| formula | system | theory | remark | result |
|---|---|---|---|---|
| bare W(110) | tris(tert-butoxy)(hydroxy)silane adsorbed on a full inhibitor layer of aniline (bound by aniline → C6H6N* + ½ H2; 2.7 per nm²), less one molecule per cell,, 1.48 nm² cell | r2SCAN+rVV10 | - | shortest O–H distance between the molecule and an inhibitor (O in the molecule, H in the inhibitor) 2.23 Å; elevation of the precursor's Si above the highest non-hydrogen atom of the undisturbed layer 1.8 Å; Q_Bader(adsorbate) -0.11 e |
| unpassivated (111)-oriented CoSi₂ with a terminal Si-Co-Si trilayer | tricarbonyl(trimethylenemethane)ruthenium adsorbed on a full inhibitor layer of aniline (bound by aniline → C6H6N* + H*; 3.6 per nm²), 1.10 nm² cell | r2SCAN+rVV10 | - | shortest O–H distance between the molecule and an inhibitor (O in the molecule, H in the inhibitor) 2.54 Å; elevation of the precursor's Ru above the highest non-hydrogen atom of the undisturbed layer 1.9 Å; Q_Bader(adsorbate) -0.03 e |
| bare Ru(0001) | tetraisopropoxohafnium adsorbed on a full inhibitor layer of (dimethylamino)trimethylsilane (bound by SiMe3(NMe2) → SiC5H14N* + ½ H2; 1.9 per nm²), 1.57 nm² cell | r2SCAN+rVV10 | - | shortest O–H distance between the molecule and an inhibitor (O in the molecule, H in the inhibitor) 2.47 Å |
| clean NiAl(110) surface | MoO2Cl2 adsorbed on a full inhibitor layer of butanethiol (bound by BuSH → C4H9S* + ½ H2; 6.5 per nm²), less one molecule per cell,, 0.92 nm² cell | r2SCAN+rVV10 | it binds more strongly between the inhibitors; the adsorbed precursor is ionized, so this holds only at about one per cell; the reference layer relaxed to a lower form | shortest O–H distance between the molecule and an inhibitor (O in the molecule, H in the inhibitor) 2.36 Å; elevation of the precursor's Mo above the highest non-hydrogen atom of the undisturbed layer 0.9 Å; Q_Bader(adsorbate) -0.41 e |